{"formula": "O vacancy near an interface of the HfO2/SiO2/Si(001) stack", "case": "0.9 Å into the amorphous HfO2 from interface 3, the second interface of SiO2 with HfO2, at a site bonded to 2 Hf + 1 Si", "xc": "HSE06", "remark": "one site in one model; one charge is only metastable; includes a wider rearrangement of the stack; its rebonding leaves an atom further out short of a bond; not converged with the cell's size; a lower structure may be missing; this method missed its lab check", "ε(+2/+1) − E_VBM, Si [eV]": 1.86, "thermodynamic transition level (+2/+1), energy below the conduction band minimum of Si [eV]": -0.73, "+2/+1 CTL referenced to the VBM of amorphous HfO2 [eV]": 5.08, "conduction band minimum of amorphous HfO2 minus the (+2/+1) charge transition level [eV]": 0.48, "+2/+1 CTL referenced to the VBM of amorphous SiO2 [eV]": 5.72, "conduction band minimum of amorphous SiO2 minus the (+2/+1) charge transition level [eV]": 1.76}
{"formula": "B on Si's site with added H near the interface of SiO2 on Si(001)", "case": "0.6 Å into the Si from interface 1", "xc": "HISS", "remark": "one site in one model; a metastable level in HSE06; the same calculation in HSE06 missed its lab check", "ε(-1/-2) − E_VBM, Si [eV]": 1.30}